DFT results

r2SCAN meta-GGA gives ZnThWO6 (#8) a formation energy per atom of -2.72 eV/atom.
r2SCAN meta-GGA predicts that La4BiO4Br (Imma) has a formation energy per atom of -3.16 eV/atom.
r2SCAN meta-GGA gives Ta2VRh (Fm-3m) a formation energy per atom of -0.27 eV/atom.
r2SCAN+rVV10 predicts that PbAl2Te4 (#82) has a formation energy per atom of -0.47 eV/atom.
r2SCAN+U predicts that 12R-Ba4CeMn3O12 has a formation energy per atom of -2.81 eV/atom.
HSE06 hybrid DFT predicts that ZnAl3ZrN5 (R3m) has a formation energy per atom of -1.29 eV/atom.
r2SCAN meta-GGA gives Ni2NbIn (#225) a formation energy per atom of -0.20 eV/atom.
r2SCAN meta-GGA gives UB2N4 (#21) a formation energy per atom of -0.96 eV/atom.